rev-vdW-DF2 gives an ordered monolayer of the amine C4H11N (R-NH2 → RNH2*, R = butyl) on bare Co(0001) surface (coverage 3.81 molecules nm⁻², 1 per surface cell) (remark: not checked against measurements) a reaction energy per molecule relative to the uncoated surface and gas-phase molecules (negative = favorable) of -1.08 eV, an energy change per unit area on reaction of the gas with the uncoated surface (negative if energy is released) of -4.1 eV/nm² and a Φ_bare of 5.23 eV.
r2SCAN-D4//ωB97X-D3(BJ) gives the dipolar dissociation (DD) channel e⁻ + RuF₂Cl₂ → Cl⁻ + [RuF₂Cl]⁺ + e⁻ (gas phase) (remark: not checked against measurements; a ground state's spin is unsure) a 0 K thermochemical threshold energy of 8.81 eV.
r2SCAN+rVV10 predicts that wz-AlN:Zn,Ti with 16.7% Zn and 16.7% Ti as percentages of all cation sites ((0001) film, +1% epitaxial strain, one Al₃₂Zn₈Ti₈N₄₈ SQS supercell) has an effective coordination number of Al of 3.9, a mean bond distance of Al to its bonded neighbours of 1.898 Å, an effective coordination number of Zn of 3.9, a mean bond distance of Zn to its bonded neighbours of 2.033 Å, an effective coordination number of Ti of 3.9 and a mean bond distance of Ti to its bonded neighbours of 1.927 Å.
HSE06 hybrid DFT gives oxygen vacancy in low-density amorphous InGaZnO₄ (5.24 g/cm³) (average over 3 sites with 1 Ga + 2 Zn around the O site, E_F at the CBM, relative to ½O₂) (remark: a learned potential made the glass; not checked against measurements) a defect formation energy, q = 0 of 3.64 eV.
r2SCAN meta-GGA gives hydrogen interstitial defect in amorphous In-Ga-Zn oxide of metal composition In:Ga:Zn = 5:1:3 (168-atom supercell, sample 6, E_F at the CBM, referenced to ½H₂) (remark: a learned potential made the glass; the activation energy is too high, to judge by measurements) an E_form,min + E_mig (long-range), charge +1 of -0.14 eV.
r2SCAN+rVV10 gives a free-standing HfO₂ slab (parent phase: polar orthorhombic Pca21, orientation: (111), cation layers: 5) (polar axis along c, 1 O per surface replaced by 2 F each, per 45 Å² cell) (remark: the same calculation in HSE06 missed its lab check; the k-mesh can miss a band edge) an ionisation energy from the bulk band edge (polarisation's positive face) of 6.81 eV and a bulk-based ionization potential (IP) of the negative polar face of 9.14 eV.
a collision-limit estimate on ωB97M(2)//PBE0-D3(BJ) gives the gas-phase reaction Ru(allyl)2(CO)2 → Ru(allyl)(CO)2 + allyl (remark: not checked against measurements; far from the other functionals) a log10(k∞,max/s⁻¹) at 200 °C of -10.4, a log10(k∞,max/s⁻¹) at 300 °C of -5.0 and a log10(k∞,max/s⁻¹) at 400 °C of -1.2.
r2SCAN on r2SCAN+rVV10 geometries gives one HF molecule in densified amorphous SiO2 (remark: not checked against measurements; the glass is a bond-switching model) a ΔE_sol (free gas → lowest-energy site, negative if exothermic, median over 5 cells) of -0.31 eV.
r2SCAN ΔSCF on r2SCAN+rVV10 geometries gives a C atom (bonded to 3 H and N; one of 8 alike) of intact adsorbed Sn(NMe2)4 on clean Rh(111) surface (coverage = 1.01/nm2) (remark: not checked against measurements; partly dissociated, with a bond stretched by over 18%; at best metastable, as a reacted form is lower) a C 1s initial-state CLS (vs. C bonded to 3 H and N in gas-phase TDMASn, adsorbate-free surface work function added) of 0.94 eV.
r2SCAN meta-GGA predicts that S-decorated O vacancy near the interface of amorphous Al₂O₃ on amorphous InGa₃Zn₂O₈ (0.7 Å into the a-Al₂O₃ from interface 1) (remark: one site in one model; one charge is only metastable; the glass itself may hold the carrier; includes a wider rearrangement of the stack; an unsure charge correction; its depth differs with its charge; the same calculation in HSE06 missed its lab check) has a defect level (+4/+3) above E_V of a-InGa₃Zn₂O₈ of -0.10 eV and a defect level (+2/0) above E_V of a-InGa₃Zn₂O₈ of 1.82 eV.
transition-state theory on ωB97M-V//r2SCAN+rVV10 predicts that the reaction O-H* + SiMe3(NMe2) → O-SiMe3* + HNMe2 (SiMe3(NMe2) = (dimethylamino)trimethylsilane) on 2×1 reconstruction of Si(100) with one OH and one H coadsorbed on each dimer and OH at the same end of every dimer in a row (1.18 nm² periodic slab, gas held at 10 Pa) (remark: r2SCAN+rVV10 missed its lab check on sticking probabilities) has a log10 of the net rate per site in s⁻¹ at 150 °C, for this reaction in the absence of competing ones of -0.6, a log10 of the net rate per site in s⁻¹ at 250 °C, for this reaction in the absence of competing ones of -1.0, a log10 of the net rate per site in s⁻¹ at 350 °C, for this reaction in the absence of competing ones of -1.2 and a log10 of the net rate per site in s⁻¹ at 450 °C, for this reaction in the absence of competing ones of -1.4.
HSE06 hybrid DFT predicts that Sc₂Rh₅GaB₂ (space group P4/mbm) (geometry optimized at the r²SCAN level) has a ballistic-limit conductance per cross-sectional area, current crossing the (001) plane of 0.290 ×10¹⁵ S/m², a ballistic-limit conductance per cross-sectional area, current crossing the (100) plane of 0.199 ×10¹⁵ S/m², a ballistic-limit conductance per cross-sectional area, current crossing the (110) plane of 0.181 ×10¹⁵ S/m², a ballistic-limit conductance per cross-sectional area, current crossing the (101) plane of 0.286 ×10¹⁵ S/m² and a ballistic-limit conductance per cross-sectional area, current crossing the (111) plane of 0.282 ×10¹⁵ S/m².